Computed values

Task: estimate the r2SCAN+rVV10 result for Tl2LaP2S7 [C2/m].
Answer: magnetic moment 0.0 μB/atom

Task: estimate the r2SCAN, against HSE06's band edges result for O vacancy in Hf3GeO8 [I-42m].
Answer: O vacancy's donor level below the conduction-band bottom 3.51 eV, defect's acceptor level, above the valence-band top 5.33 eV and defect's deepest level, from the nearer band edge 2.87 eV

Q: What does r2SCAN give for orthorhombic dicalcium aluminosilicate [P212121, #19]?
A: The magnetic moment is 0.0 μB/atom.

Q: What does r2SCAN give for tetragonal ScPd4P2 [P42/mnm, #136]?
A: The density is 8.17 g/cm³, the energy above competing phases is 85 meV/atom, the cohesive energy is 4.66 eV/atom and the states at Fermi level is 0.28 per eV per atom.

Q: What does r2SCAN give for a (021)-oriented surface of monoclinic sodium metagermanate [Cc, #9]?
A: The surface energy is 0.8 J/m2.

Task: estimate the r2SCAN result for La4Ru12Rh3As49 [R-3].
Answer: bulk modulus 130 GPa

Task: estimate the r2SCANh result for Mg4TiN4 [P-1].
Answer: volume 12 Å³/atom

Q: What does r2SCAN give for monoclinic Pm2Zr2O7 [P21, #4] (remark: 4f moments left out)?
A: The magnetic moment is 0.0 μB/atom.

Q: What does r2SCAN give for LiSbSe2 [Fd-3m]?
A: The electronic permittivity by r2SCAN is 12.27.

Task: estimate the r2SCAN result for tetragonal NiPd3S4 [P42/m, #84].
Answer: volume 17 Å³/atom

Task: estimate the r2SCAN result for a (0001)-oriented surface of rhombohedral NiPt [R-3m, #166] (slab: large).
Answer: adsorption energy of H2O by r2SCAN -0.24 eV, adsorption energy of NH3 by r2SCAN -0.50 eV and adsorption energy of H2O less that of NH3 by r2SCAN 0.26 eV

Q: What does r2SCAN give for a (20-1)-oriented surface of monoclinic Pt17Ge9 [Cm, #8]?
A: The surface energy is 1.2 J/m2.